crystal & symmetry & case & method & remark & result \\
\hline
InFe4Ta & F-43m, cubic & - & DFT (r2SCAN) & - & near-Fermi-level density of states (DOS, window half-width ≈ 0.4 eV) 0.633 states/eV per atom; spin polarisation near the Fermi level -7.58 %; largest atomic spin magnetic moment 2.401 μB \\
Nb4Ta4CN3 & P3m1, trigonal & W(Ta) center (site 2 of 4), substitution level 1/16 & DFT (PBEsol) & - & near-Fermi-level density of states (DOS, window half-width ≈ 0.4 eV) 0.391 states/eV per atom \\
A15 Nb3Si & Pm-3n, cubic & Mo(Si) center, substitution level 1/8 & MGGAC & - & near-Fermi-level density of states (DOS, window half-width ≈ 0.4 eV) 0.893 states/eV per atom \\
Ge6Si5C & Pmm2 & In substituting for Si (site 2 of 5), 1 in 20 & GFN1-xTB (tight binding) & - & near-Fermi-level density of states (DOS, window half-width ≈ 0.4 eV) 0.123 states/eV per atom \\
Pt3Nb & I4/mmm, tetragonal & - & hybrid DFT (HSE06) & - & near-Fermi-level density of states (DOS, window half-width ≈ 0.4 eV) 0.370 states/eV per atom \\
MoWNbS6 & P3m1, trigonal & Ta(Nb) center, substitution level 1/4 & r2SCAN+D3(BJ)-ATM & doubtful: the cells may differ in a second way, such as a distortion that only some of them made, so their differences needn't come from the stated change & near-Fermi-level density of states (DOS, window half-width ≈ 0.4 eV) 0.236 states/eV per atom \\
wolframite-type MoFeO4 & - & - & DFT (PBEsol) & - & near-Fermi-level density of states (DOS, window half-width ≈ 0.4 eV) 0.502 states/eV per atom; spin polarisation near the Fermi level -96.38 %; arithmetic mean of the Voigt and Reuss shear moduli 59.74 GPa; Hill-averaged Young's modulus 160.9 GPa; largest atomic spin magnetic moment 3.442 μB; Poisson's ratio (Hill) 0.346 \\
SnHf2S5Te & P3m1, trigonal & V(S) (q = 0) center (site 3 of 5), supercell of 36 atoms & HSE06+D3(BJ) & - & near-Fermi-level density of states (DOS, window half-width ≈ 0.4 eV) 0.157 states/eV per atom \\
Rh12Ce4Si & Im-3m, cubic & V(Rh) (q = 0) center (12-fold site), supercell of 34 atoms & DFT (PBEsol) & - & near-Fermi-level density of states (DOS, window half-width ≈ 0.4 eV) 0.978 states/eV per atom \\
Ni2B & I4/mcm & Al substituting for B, 12.5% Al & AM05 & - & near-Fermi-level density of states (DOS, window half-width ≈ 0.4 eV) 0.677 states/eV per atom \\
Ga5Cu2Ba & Immm, orthorhombic & - & hybrid DFT (HSE06) & - & near-Fermi-level density of states (DOS, window half-width ≈ 0.4 eV) 0.273 states/eV per atom \\
Ga4Pd3PtBa2 & C222, orthorhombic & Si(Ga) center (site 2 of 3), substitution level 1/12 & DFT (r2SCAN) & - & near-Fermi-level density of states (DOS, window half-width ≈ 0.4 eV) 0.499 states/eV per atom \\
TaSc10Ge5 & Amm2, orthorhombic & long dopant–dopant distance & hybrid DFT (HSE06) & - & near-Fermi-level density of states (DOS, window half-width ≈ 0.4 eV) 0.529 states/eV per atom \\
Al3Pt2 & P-3m1, trigonal & Na(Pt) center, substitution level 1/18 & hybrid DFT (HSE06) & - & near-Fermi-level density of states (DOS, window half-width ≈ 0.4 eV) 0.162 states/eV per atom \\
Pd2SbTe3 & P-3, trigonal & Sn(Sb) center, substitution level 1/6 & DFT (r2SCAN) & - & near-Fermi-level density of states (DOS, window half-width ≈ 0.4 eV) 0.445 states/eV per atom \\
Ti5Cu3 & Im-3m & - & r2SCAN+rVV10 & doubtful: the average over energy may be far from the value at the Fermi level itself, and can even change the other way & near-Fermi-level density of states (DOS, window half-width ≈ 0.4 eV) 1.495 states/eV per atom \\
PdVTi3Si3 & Pm, monoclinic & Vac(Pd) (q = 0) center, supercell of 32 atoms & hybrid DFT (HSE06) & - & near-Fermi-level density of states (DOS, window half-width ≈ 0.4 eV) 0.508 states/eV per atom \\
Zr2PdSb3 & P-4m2 & - & DFT (PBEsol) & - & near-Fermi-level density of states (DOS, window half-width ≈ 0.4 eV) 0.550 states/eV per atom \\
Zn5Pd6Fe & C2/m, monoclinic & - & vdW-DF-cx & - & near-Fermi-level density of states (DOS, window half-width ≈ 0.4 eV) 0.428 states/eV per atom; spin polarisation near the Fermi level -45.33 %; largest atomic spin magnetic moment 3.155 μB \\
AlIn5 & Cmmm, orthorhombic & V(In) (q = 0) center (site 3 of 3), supercell of 36 atoms & hybrid DFT (HSE06) & - & near-Fermi-level density of states (DOS, window half-width ≈ 0.4 eV) 0.411 states/eV per atom \\
MgAg3Ga3 & R-3 & - & DFT (r2SCAN) & - & near-Fermi-level density of states (DOS, window half-width ≈ 0.4 eV) 0.228 states/eV per atom \\
Y2BiO2 & I4/mmm & N substituting for O, 1 in 10 & r2SCAN+D3(BJ)-ATM & doubtful & near-Fermi-level density of states (DOS, window half-width ≈ 0.4 eV) 0.135 states/eV per atom \\
Al4TaTi & I-4m2, tetragonal & Ga(Al) center (next to 8 Al and 4 Ti), substitution level 1/16 & DFT (r2SCAN) & - & near-Fermi-level density of states (DOS, window half-width ≈ 0.4 eV) 0.455 states/eV per atom \\
Ru2Al3 & I4/mmm & Cu substituting for Al (next to 6 Al and 8 Ru), 1 in 15 & DFT (r2SCAN) & - & near-Fermi-level density of states (DOS, window half-width ≈ 0.4 eV) 0.331 states/eV per atom \\
NbIr & P4/mmm & - & DFT (r2SCAN) & - & near-Fermi-level density of states (DOS, window half-width ≈ 0.4 eV) 0.809 states/eV per atom \\
TiMoSe3Te & P3m1 & neutral Te-on-Ti antisite, 24-atom cell & DFT-LDA & - & near-Fermi-level density of states (DOS, window half-width ≈ 0.4 eV) 0.333 states/eV per atom \\
GeSi8C & Imm2 & neutral Ge interstitial, 50-atom cell & SOGGA & - & near-Fermi-level density of states (DOS, window half-width ≈ 0.4 eV) 0.065 states/eV per atom \\
ZrV6Sn4 & C2/m & neutral Sn vacancy (12-fold site), 33-atom cell & SCAN+rVV10 & - & near-Fermi-level density of states (DOS, window half-width ≈ 0.4 eV) 0.657 states/eV per atom \\
Ga2NAs & R3m, rhombohedral & Ga(As) (q = 0) center, supercell of 28 atoms & LAK & - & near-Fermi-level density of states (DOS, window half-width ≈ 0.4 eV) 0.151 states/eV per atom \\
Ru6Hf2B & Fm-3m, cubic & - & hybrid DFT (HSE06) & - & near-Fermi-level density of states (DOS, window half-width ≈ 0.4 eV) 0.766 states/eV per atom \\
PtLaMg2 & Cmcm, orthorhombic & - & DFT (PBEsol) & - & near-Fermi-level density of states (DOS, window half-width ≈ 0.4 eV) 0.572 states/eV per atom; arithmetic mean of the Voigt and Reuss shear moduli 31.36 GPa; Hill-averaged Young's modulus 81.20 GPa; maximum zone-centre vibrational frequency of the computational cell 257.1 cm-1; Poisson's ratio (Hill) 0.295; v_L (polycrystal) 3.935 km s⁻¹ \\
D022 Al3Ti & - & Sn(Ti) center, substitution level 1/9 & r2SCAN+rVV10 & - & near-Fermi-level density of states (DOS, window half-width ≈ 0.4 eV) 0.394 states/eV per atom \\